compound, symmetry, functional, enthalpy of formation [eV atom⁻¹]
La₂CuRuO₆, "P2₁/m, monoclinic", r2SCAN meta-GGA, -2.40
Lu₂Po₂S, "R3̄m, rhombohedral", HSE06+D3, -1.47
CaEuAs, "I4/mmm, tetragonal", r2SCAN meta-GGA, -1.16
CuAl₂PN₄, "I4̄2m, tetragonal", r²SCANh, -1.04
Be₄CrF₁₁, "Pmna, orthorhombic", r²SCAN+U+rVV10, -3.35
Li₃Sr₃SbP₂, "P6̄2m, hexagonal", GGA-PBE, -0.97
AgGe₂SbTe₄, "R3̄m, rhombohedral", r2SCAN meta-GGA, -0.04
La₂Rh₅Te₃, "P4̄m2, tetragonal", r2SCAN meta-GGA, -0.78